Simulation summary

According to r2SCAN ΔSCF on r2SCAN+rVV10 geometries, a C atom (bonded to 2 H, O and C; C-O 1.46 Å, C-C 1.51 Å) of intact adsorbed Si(OEt)4 on clean amorphous InGaZnO4 (coverage 0.86 per nm²) (remark: its lab check passed, but had no case like this; one small patch, and a learned potential made the glass; at best metastable, as a reacted form is lower) has a C 1s core-electron binding energy (CEBE) from the adsorbate-free substrate's vacuum level on a scale anchored to one measured line of 292.39 eV.
At the RPBE level, SiC (space group F-43m) (in tension along [111], other stresses relaxed) shows a true stress at 1% tensile strain of 5.01 GPa, a true stress at 2.5% tensile strain of 12.1 GPa, a true stress at 5% tensile strain of 22.6 GPa, a true stress at 7.5% tensile strain of 31.3 GPa, a true stress at 10% tensile strain of 37.9 GPa and a true stress at 12.5% tensile strain of 41.9 GPa.
According to HSE06 on r2SCAN geometries, an O atom (bonded to 3 In and 1 Ga; 3.73 Å from the defect) at interstitial H (charge -1; as a hydroxyl; nearest metals In at 2.6 Å, In at 2.6 Å, In at 2.7 Å, Ga at 2.8 Å and In at 2.8 Å) in amorphous In-Ga-Zn oxide (In:Ga:Zn = 2:2:1) (remark: such values missed their lab check; a learned potential made the glass; it may ionize in a larger cell; metals trap two of the electrons, and in HSE06 such forms are almost never as stable as charge +1) has a C_Q(¹⁷O) of -3.19 MHz.
According to r2SCAN ΔSCF, an In atom (with a share of the trapped electrons; neighbours O at 2.19, 2.19, 2.20 and 2.37 Å; nearest metal In at 2.85 Å; 2.05 Å from the defect) at an O vacancy (charge 0; the missing O was bonded to 4 In; nearest metals In at 1.9 Å, In at 2.0 Å, In at 2.6 Å, In at 2.6 Å and In at 3.6 Å) in non-crystalline In–Ga–Zn oxide with [In]:[Ga]:[Zn] = 3:1:1 (remark: not checked against measurements; a learned potential made the glass) has an In 3d binding energy relative to the average for indium in the defect-free film of -0.04 eV.
According to r2SCAN meta-GGA, a nitrogen substitutional on oxygen in cuprite (red copper oxide) (remark: the spin is unsure; this charge state isn't settled) has a N site-projected magnetic moment inside the PAW augmentation sphere, defect charge +1 of 0.12 μ_B.
According to r2SCAN meta-GGA, an O atom (bonded to 3 In; 1.80 Å from the defect) at interstitial H (charge +1; as a hydroxyl; nearest metals In at 2.6 Å, In at 2.6 Å, In at 2.9 Å, In at 3.0 Å and In at 3.2 Å) in non-crystalline In2O3 (remark: such values missed their lab check; a learned potential made the glass; the sign means little, as η is near 1) has a C_Q(¹⁷O) of 2.50 MHz and an electric field gradient asymmetry parameter of 0.99.
At the RPBE on rescaled r2SCAN geometries level, a free-standing (0001) slab, 2.16 nm thick, of tantalum(III) nitride (space group P-6m2, No. 187) (15 atomic layers, both faces Ta-terminated) (remark: functionals differ widely on its moments) shows a largest atomic moment, m_max of 0.00 μ_B.
At the HISS level, N on O's site in amorphous In-Zn oxide (In:Zn = 1:2) (at an O site originally bonded to Zn at 1.93 Å, Zn at 2.07 Å, Zn at 2.07 Å, Zn at 2.15 Å, Zn at 2.16 Å) (remark: a learned potential made the glass; not checked against measurements, and a related check on crystals missed; a single hole may be bound too weakly; one site in one model) shows a (+/0) level's depth below the conduction band minimum of 0.91 eV, a (0/-) level's depth below the conduction band minimum of 1.32 eV, a (+/0) level relative to the valence band maximum of 2.00 eV and a (0/-) level relative to the valence band maximum of 1.58 eV.